Calculated properties

[HISS] V_O near the amorphous-Al2O3/ZnO(11-20) interface, 5.6 Å into the ZnO from interface 2, at a site bonded to 4 Zn (remark: one site in one model; a metastable level in HSE06; the same calculation in HSE06 missed its lab check): E(+2/+1) − EV, with EV of ZnO = 2.50 eV, E(+1/0) − EV, with EV of ZnO = 1.99 eV